DFT results

Task: estimate the GGA-PBEsol result for triclinic ZrSnI₄Cl₂ [P1̄].
Answer: electron effective mass 0.36 mₑ

Q: What does LDA give for orthorhombic AlGaBP₃ [C222₁]?
A: The electron effective mass is 0.35 mₑ.

Q: What does GGA-PBEsol give for orthorhombic TaSrNO₂ [Ima2]?
A: The electron effective mass is 0.46 mₑ.

Task: estimate the EV93 result for orthorhombic MgCs₂I₃Cl [Immm].
Answer: electron effective mass 0.50 mₑ

Task: estimate the GAM result for tetragonal Zn₄SSe₂Te [P4̄m2].
Answer: electron effective mass 0.11 mₑ

Task: estimate the HSE result for trigonal ordered WS₀.₅Te₁.₅ [P3̄m1].
Answer: electron effective mass 0.52 mₑ

Q: What does revTPSS give for Al2SiS [I-42d]?
A: The electron effective mass is 0.32 mₑ.

Q: What does r2SCAN+rVV10 give for rhombohedral ZnCd₃S₂Te₂ [R3m]?
A: The electron effective mass is 0.12 mₑ.

Q: What does LDA give for tetragonal Cs₂SiCl₅Br [I4mm]?
A: The electron effective mass is 0.75 mₑ.

Task: estimate the optB88-vdW result for monoclinic Au₂SiS₃ [Cc].
Answer: electron effective mass 0.44 mₑ

Q: What does GGA-PBEsol give for MgSeO4 [I-4]?
A: The electron effective mass is 0.69 mₑ.

Task: estimate the LDA result for monoclinic Tl₃Ca₃Se₂SCl₃ [Cm] (remark: doubtful).
Answer: electron effective mass 1.21 mₑ

Task: estimate the TASK result for rhombohedral Al₂GaInO₆ [R3̄].
Answer: electron effective mass 0.39 mₑ

Task: estimate the r²SCAN result for tetragonal BeCdZnMgSe₄ [I4̄].
Answer: electron effective mass 0.18 mₑ

Q: What does GGA-PBEsol give for YAlO3 [P21/m]?
A: The electron effective mass is 0.46 mₑ.

Task: estimate the LDA+SOC result for NaRhSe2 [P-3m1].
Answer: electron effective mass 0.25 mₑ

Task: estimate the GGA-PBEsol result for tetragonal ordered K₁.₅Na₀.₅O [P4̄m2].
Answer: electron effective mass 0.38 mₑ

Q: What does BEEF-vdW give for monoclinic Cu₂BeBr₃Cl [Cm]?
A: The electron effective mass is 0.31 mₑ.

Task: estimate the TASK result for CsRbCa2As2 [P4mm].
Answer: electron effective mass 0.81 mₑ

Q: What does HSE06+D3(BJ) give for monoclinic ordered MoS₁.₂Se₀.₈ [Cm] (remark: doubtful)?
A: The electron effective mass is 0.62 mₑ.

Task: estimate the r²SCAN result for rhombohedral Pb₃Cd₂S₂Te₃ [R3m] (remark: doubtful: the gap is so narrow that the bands may be inverted).
Answer: electron effective mass 0.66 mₑ

Q: What does GGA-PBEsol give for tetragonal RuRbKS₂Cl₄ [I4̄m2]?
A: The electron effective mass is 0.81 mₑ.

Task: estimate the r²SCAN result for rhombohedral Pb₇S₅SeTe [R3m] (remark: doubtful).
Answer: electron effective mass 0.18 mₑ

Q: What does r²SCAN give for tetragonal SnSrLi₂Te₄ [I4̄2m]?
A: The electron effective mass is 0.32 mₑ.